First-principles data

| crystal | symmetry | system | method | result |
|---|---|---|---|---|
| Fe2PtPd(110) surface | P4/mmm, #123 | 3.8 Å thick layer | GGA-PBE | average nearest-neighbor distance 2.565 angstrom; slab thickness d between the centres of the outermost atoms 1.929 angstrom; minimum distance between any two atoms 2.534 angstrom |
| MnS(110) surface | Fm-3m, #225 | 8.5 Å thick layer | DFT-LDA | average nearest-neighbor distance 2.335 angstrom; slab thickness d between the centres of the outermost atoms 6.878 angstrom; minimum distance between any two atoms 2.304 angstrom |
| TaNbO5(010) surface | P2_1/m, #11 | 9.6 Å thick layer | GGA-PBE | average nearest-neighbor distance 1.876 angstrom; slab thickness d between the centres of the outermost atoms 8.677 angstrom; minimum distance between any two atoms 1.780 angstrom |
| VPtSSe3 | Pm | sheet, 1 layer | PBE+D3(BJ) | average nearest-neighbor distance 2.420 angstrom; thickness between the outermost atoms 3.259 angstrom; lattice parameter along the a axis 3.492 angstrom; unit-cell parameter b 5.836 angstrom |